Calculated properties

A surface N atom (bonded to 3 Ga, and to Si of the adsorbate; level with the adsorbate-free surface's top heavy atom) beside intact adsorbed SiF4 on bare GaN(10-10) (coverage 1.01 per nm²) was studied in r2SCAN ΔSCF on r2SCAN+rVV10 geometries (remark: its lab check passed, but had no case like this; partly dissociated, with a bond stretched by over 18%), where its EB(N 1s) (adsorbate-free surface E_vac = 0, calibrated to one experimental line) equals 402.43 eV, its N 1s BE shift from the substrate signal equals 0.65 eV, its N 1s core-level shift excluding final-state screening, relative to the same line of the substrate equals 0.05 eV and its final-state relaxation term in BE(N 1s) − BE(substrate N 1s) equals 0.60 eV.
Within HSE06 ΔSCF on r2SCAN+rVV10 geometries, an N atom (bonded to 2 C and Ta; N-C 1.45 to 1.46 Å, N-Ta 1.94 Å; one of 2 alike) of intact adsorbed Ta(NMe2)5 on fluorinated monoclinic HfO2(-111), with 18.3 F per nm² (coverage 0.76 per nm²) (remark: its lab check passed, but had no case like this; the surface is metastable, as it has a lower form; a bond of the surface opens) is found to have an EB(N 1s) (adsorbate-free surface E_vac = 0, calibrated to one experimental line) of 406.60 eV.
Within PBEsol ΔSCF on r2SCAN+rVV10 geometries, a surface N atom (bonded to 5 Ti, and to Si of the adsorbate; 0.1 Å above the adsorbate-free surface's top heavy atom) beside intact adsorbed SiCl2 on TiN(100) (clean surface) (surface coverage 0.86 nm⁻²) (remark: its lab check passed, but had no case like this) is found to have a N 1s core-level binding energy (CLBE, Fermi-level reference, aligned to one measured peak) of 397.56 eV and a N 1s BE shift from the substrate signal of 0.13 eV.
An N atom (bonded to 2 C and Hf; accepting an H bond from N; one of 4 alike) of intact adsorbed Hf(NMe2)4 on amorphous Si2N2O with 1.7 NH2, 3.4 OH and 3.4 NH per nm² (coverage 0.85 per nm²) was studied in PBEsol ΔSCF on r2SCAN+rVV10 geometries (remark: its lab check passed, but had no case like this; one small patch, and a learned potential made the glass; the surface is metastable, as it has a lower form), where its EB(N 1s) (adsorbate-free surface E_vac = 0, calibrated to one experimental line) equals 402.68 eV and its N 1s BE shift from the substrate signal equals 0.39 eV.
Within r2SCAN ΔSCF on r2SCAN+rVV10 geometries, a surface N atom (bonded to 2 H and Al, and to Al of the adsorbate; 0.1 Å above the adsorbate-free surface's top heavy atom; one of 2 alike) beside intact adsorbed AlCl3 on (NH₂ + H)/AlN(101̄0) (one Al-NH₂ bond per top Al, one N-H bond per top N) (surface coverage 1.08 nm⁻²) (remark: its lab check passed, but had no case like this) is found to have an EB(N 1s) (adsorbate-free surface E_vac = 0, calibrated to one experimental line) of 403.24 eV, a N 1s BE shift from the substrate signal of 2.37 eV, a N 1s core-level shift excluding final-state screening, relative to the same line of the substrate of 1.29 eV and a final-state relaxation term in BE(N 1s) − BE(substrate N 1s) of 1.08 eV.
Within PBEsol ΔSCF on r2SCAN+rVV10 geometries, an N atom (in C2H6N; bonded to 2 C, and to 2 W of the surface) of the adsorbed product of the step Ti(NMe2)4 → Ti(NMe2)3* + NMe2* on W(110) with half a monolayer of O adsorbed at three-fold hollows in a (2×1) pattern (surface coverage 0.88 nm⁻²) (remark: its lab check passed, but had no case like this; the product may have lower forms) is found to have a N 1s core-level binding energy (CLBE, Fermi-level reference, aligned to one measured peak) of 398.71 eV.
An N atom (bonded to 2 C and W) of intact adsorbed W(NtBu)2(NMe2)2 on bare C54-TiSi2(001) (coverage 0.64 per nm²) was studied in r2SCAN ΔSCF on r2SCAN+rVV10 geometries (remark: its lab check passed, but had no case like this; the thin slab distorts; the surface is metastable, as it has a lower form; partly dissociated, with a bond stretched by over 18%; a bond of the surface opens), where its N 1s core-level binding energy (CLBE, Fermi-level reference, aligned to one measured peak) equals 397.65 eV.
An N atom (bonded to 2 C and Zr; one of 3 alike) of intact adsorbed Zr(NEtMe)4 on amorphous Al2O3 with 7.2 OH per nm² (coverage 0.45 per nm²) was studied in HSE06 ΔSCF on r2SCAN+rVV10 geometries (remark: its lab check passed, but had no case like this; one small patch, and a learned potential made the glass; the surface is metastable, as it has a lower form; at best metastable, as a reacted form is lower; a bond of the surface opens), where its EB(N 1s) (adsorbate-free surface E_vac = 0, calibrated to one experimental line) equals 402.96 eV.
Within PBEsol ΔSCF on r2SCAN+rVV10 geometries, an N atom (in C8H26N4Sn; bonded to H, 2 C and Sn; donating an H bond to O; N-C 1.47 Å, N-Sn 2.44 Å) of reacted Sn(NMe2)4 (turned into C8H26N4Sn (with H2 from the slab, on Ge)) on (OH + H)/Si₀.₅Ge₀.₅(100) (Si–OH and Ge–H on each dimer, alternate sides of the row) (surface coverage 0.82 nm⁻²) (remark: its lab check passed, but had no case like this; one random arrangement of the alloy; other products may be lower) is found to have an EB(N 1s) (adsorbate-free surface E_vac = 0, calibrated to one experimental line) of 404.32 eV.
An N atom (in C6H18N3Si; bonded to 2 C and Si, and to Ta of the surface; one of 2 alike) of reacted SiH(NMe2)3 (split into C6H18N3Si (on Ta) and H (on Ta)) on bare (110)-oriented tantalum surface (surface coverage 0.81 nm⁻²) was studied in PBEsol ΔSCF on r2SCAN+rVV10 geometries (remark: its lab check passed, but had no case like this; other products may be lower), where its N 1s core-level binding energy (CLBE, Fermi-level reference, aligned to one measured peak) equals 399.22 eV.
An N atom (bonded to 2 C and Hf, and to Ga of the surface; N-C 1.47 to 1.48 Å, N-Hf 2.51 Å, N-surface Ga 1.94 Å; one of 2 alike) of intact adsorbed HfCp(NMe2)3 on clean β-Ga₂O₃(010) surface (surface coverage 0.73 nm⁻²) was studied in r2SCAN ΔSCF on r2SCAN+rVV10 geometries (remark: its lab check passed, but had no case like this; the surface is metastable, as it has a lower form; partly dissociated, with a bond stretched by over 18%; a bond of the surface opens), where its EB(N 1s) (adsorbate-free surface E_vac = 0, calibrated to one experimental line) equals 404.40 eV.
Within r2SCAN ΔSCF on r2SCAN+rVV10 geometries, an N atom (bonded to 2 C and Zr, and to Si of the surface) of intact adsorbed Zr(NEtMe)4 on dried a-SiO₂ with strained, exposed Si atoms and 1.4 free OH groups per nm² (surface coverage 0.69 nm⁻²) (remark: its lab check passed, but had no case like this; one small patch, and a learned potential made the glass; the surface is metastable, as it has a lower form; at best metastable, as a reacted form is lower) is found to have an EB(N 1s) (adsorbate-free surface E_vac = 0, calibrated to one experimental line) of 404.48 eV.
A surface N atom (bonded to 2 Si, and to Si of the adsorbate; level with the adsorbate-free surface's top heavy atom) beside reacted SiH4 (split into SiH3 (on N) and H (on Si)) on clean β-Si₃N₄(101̄0) surface (surface coverage 0.76 nm⁻²) was studied in HSE06 ΔSCF on r2SCAN+rVV10 geometries (remark: its lab check passed, but had no case like this; other products may be lower), where its EB(N 1s) (adsorbate-free surface E_vac = 0, calibrated to one experimental line) equals 403.14 eV and its N 1s BE shift from the substrate signal equals -0.44 eV.
Within PBEsol ΔSCF on HSE06 geometries, an N atom (bonded to 3 Si at 1.75 to 1.77 Å; 3.6 Å from the defect's centre; 0.9 Å into the 4H-SiC from the interface) at interstitial H (charge -1; 3.8 Å into the 4H-SiC from the interface) in a stack of nitrided SiO2 on 4H-SiC(11-20) (remark: atoms' shifts narrowly missed their lab check; one small model of the interface) is found to have a N 1s core-electron binding energy (CEBE) from the 4H-SiC VBM, with one-line calibration to experiment of 396.25 eV.
An N atom (in C6H18N3Ti; bonded to 2 C and Ti) of the adsorbed product of the step Ti(NMe2)4 → Ti(NMe2)3* + NMe2* on bare (111)-oriented platinum surface (surface coverage 0.94 nm⁻²) was studied in PBEsol ΔSCF on r2SCAN+rVV10 geometries (remark: its lab check passed, but had no case like this; the program warned about the relaxation's electronic state; the product may have lower forms), where its N 1s core-level binding energy (CLBE, Fermi-level reference, aligned to one measured peak) equals 397.89 eV.
Within r2SCAN ΔSCF, an N atom (bonded to 5 Ti at 1.96 to 2.11 Å; 2.2 Å from the defect's centre; 1.1 Å into the electrode from the electrode's outer plane that the polarization points towards) at a Ti vacancy (2.3 Å into the electrode from the electrode's outer plane that the polarization points towards) in a stack of orthorhombic Hf0.5Zr0.5O2 between TiN(111) electrodes with 5.6 more O per nm² (remark: atoms' shifts narrowly missed their lab check; one small model of the interface; the oxide has a head-to-head domain wall) is found to have a N 1s XPS peak position in binding energy (EF = 0, calibrated to one measured peak) of 397.09 eV and a N 1s XPS chemical shift from the mean line of the electrode interior in the defect-free stack of 0.12 eV.